First-principles data

| Compound | Symmetry | Case | Functional | Remark | Result | expt. |
|---|---|---|---|---|---|---|
| ordered Hf0.5Ti0.5GaAs (100) | C2, No. 5 | film thickness 8.9 Å | DFT (PBEsol) | - | work function Φ 4.29 eV | - |
| TaGeSi (0001) | P3_212, No. 153 | film thickness 6.6 Å | DFT (PBEsol) | - | specific surface energy 2.30 J/m2 | - |
| dhcp aluminum | - | neutral aluminum self-interstitial (Al_i), relative to the pure elements, supercell of 48 atoms | CHGNet 0.3.0 (machine-learned potential) | - | energy of formation 1.06 eV | - |
| orthorhombic palladium diselenide | - | neutral copper interstitial defect (Cu_i), supercell of 24 atoms, under selenium-rich conditions | r2SCAN meta-GGA | doubtful: it includes the strain energy of another functional's geometry | energy of formation 0.84 eV | - |
| TiO2 (titania) | Fd-3m, No. 227 | germanium-on-titanium substitution (GeTi), on 1 of 8 sublattice sites | DFT (PBEsol) | - | substitution energy 4.09 eV | - |
| HfSSe | P3m1, No. 156 | two-dimensional crystal, layer count 1 | PET-OMat-S+D3(BJ) (machine-learned potential) | - | cleaving energy 0.40 J/m2 | - |
| cubic diamond (carbon) | - | (111) slab, 6.2-Å-thick slab passivated with hydrogen | DFT (PBEsol) | doubtful | calculated minimum direct energy gap 4.450 eV | bulk C (diamond, Fd-3m): smallest direct gap = 7.3 eV (Γ25'v to Γ15c) |
| CuI (cuprous iodide) | P3m1, No. 156 | two-dimensional crystal, 4L | PBE+D3(BJ) | - | mean nearest-neighbour distance 2.607 Å; thickness between the outermost atoms 25.27 Å; mean layer spacing 7.128 Å | - |